First-principles data

compound	symmetry	system	method	remark	result	experiment
AuLa	Cmcm, orthorhombic	neutral interstitial H ($\mathrm{H_{i}}$), biaxially strained by -0.5% in the (001) plane, cell of 24 atoms	DFT (PBEsol)	-	DOS within ~0.4 eV of E$_F$ 0.786 states/eV per atom	-
Mo2SSe3	P21/m	sheet, 2 layers	PBE+D3(BJ)	-	mean nearest-neighbour (NN) spacing 2.463 Å; height difference Δz between the highest and lowest atoms 9.807 Å; average layer spacing d$_{avg}$ 6.366 Å	-
KInSn	F-43m	Ge substituting for In, 1 in 8	DFT (PBEsol)	-	a 7.265 Å; average of the 4 shortest interatomic distances from the doping site 3.123 Å; relative change in volume per atom -0.070 %	-
(100) Si$_5$C$_3$Ge$_2$ surface	C2, monoclinic	film 3.8 angstroms in thickness	DFT (PBE)	-	work function 4.86 eV	-
ordered Ga$_{0.6}$Al$_{0.4}$As$_{0.4}$Sb$_{0.6}$	Cm, monoclinic	neutral antisite Sb on the As sublattice ($\mathrm{Sb_{As}}$), 30-atom supercell, referenced to the pure elements	DFT (PBEsol)	-	E$_f$ 0.43 eV	-
2H-SiC	-	-	PBE+rVV10L	doubtful: it includes the strain energy of another functional's geometry	heat of formation -0.27 eV atom⁻¹	SiC (β, cubic, F-43m): formation enthalpy -65.3 kJ/mol (298 K)
Al$_2$Ga$_2$InYN$_6$	Cm, monoclinic	-	DFT (PBEsol)	-	theoretical density 5.236 g/cm^3; mean nearest-neighbour (NN) spacing 1.946 Å; a 12.23 Å; lattice parameter b 3.306 Å; lattice parameter c 7.832 Å; lattice angle β of the conventional cell 105.5 degrees	-
BiSbSe$_2$Te	R-3m, rhombohedral	two-dimensional structure, 2L	HSE06 hybrid DFT	-	computed energy band gap 1.08 eV	bulk BiSbSe2Te (phase not stated): band gap 0.3 eV (single crystal, approximate, bulk gap of topological insulator)